When Ge<sub>4</sub>Te<sub>5</sub> [P-3m1, #164] (spin-restricted) is calculated with r2SCAN+rVV10, the theoretical density is 6.31 g/cm^3, the cohesive energy is 3.23 eV atom⁻¹ and the electronic density of states at the Fermi level N(E<sub>F</sub>) is 0.578 per eV per atom.
When CuCdGe<sub>3</sub>As<sub>5</sub> [Cc, #9] is calculated with r2SCAN+rVV10, the formation energy is -0.08 eV atom⁻¹.